Task: estimate the HISS result for SiZnZr$_{2}$ in #38.
Answer: near-Fermi-level density of states (DOS, window half-width ≈ 0.4 eV) 0.446 states/eV per atom

Q: What does HISS give for Al$_{2}$C$_{3}$Ti$_{5}$ in #166?
A: The near-Fermi-level density of states (DOS, window half-width ≈ 0.4 eV) is 0.240 states/eV per atom.